Computed values

Compound & Symmetry & System & Functional & Remark & Surface energy σ [J m⁻²] \\
\hline
(10$\bar{1}$0)-oriented K$_{2}$Hf$_{3}$Pd$_{9}$As$_{3}$P$_{4}$ surface & P$\bar{6}$, hexagonal & - & r2SCAN+rVV10 & - & 1.0 \\
(130)-oriented Li$_{2}$HgZnGa$_{2}$S$_{6}$ surface & C2, monoclinic & - & r²SCAN & - & 0.5 \\
(0001)-oriented Zr$_{4}$InC$_{2}$ surface & P6$_{3}$/mmc, hexagonal & - & r²SCAN & - & 1.7 \\
(001)-oriented HfCd surface & P4/nmm, tetragonal & - & r²SCAN & - & 0.8 \\
(311)-oriented Ba$_{2}$GaNbO$_{6}$ surface & Fm$\bar{3}$m, cubic & - & r²SCAN & - & 1.1 \\
(101)-oriented B$_{4}$As$_{3}$P surface & I$\bar{4}$2m, tetragonal & - & r²SCAN & may be polar & 1.9 \\
Na2Dy8Ge6O24(O2) & P-3 & (0001) surface & r²SCAN & may be polar & 0.8 \\
(21$\bar{3}$0)-oriented Au$_{5}$Al$_{6}$O$_{12}$ surface & P$\bar{6}$2m, hexagonal & - & r²SCAN & - & 1.2 \\
La4PdO7 & C2/m & (20-3) surface & r²SCAN & - & 0.9 \\
(100)-oriented Ca$_{15}$Sc(AsO$_{3}$)(SeO$_{3}$)$_{15}$ surface & P1, triclinic & - & r²SCAN & - & 0.2 \\
(010)-oriented PdTi$_{15}$Sn$_{4}$O$_{40}$ surface & P$\bar{1}$, triclinic & - & r²SCAN & - & 1.1 \\
(001)-oriented Cs$_{2}$Pt$_{3}$Ge$_{3}$ surface & Cmcm, orthorhombic & - & r²SCAN & - & 0.2 \\
(001)-oriented W$_{2}$SeS$_{3}$ surface & Cmce, orthorhombic & - & r²SCAN & - & 0.0 \\
HfTa2C2 & Immm & (010) surface & r²SCAN & - & 2.3 \\
(001)-oriented Sr$_{3}$HfO$_{5}$ surface & P4/mbm, tetragonal & - & r2SCAN+rVV10 & - & 0.9 \\
VSe2 & Pnnm & (120) surface & r2SCAN+rVV10 & - & 0.7 \\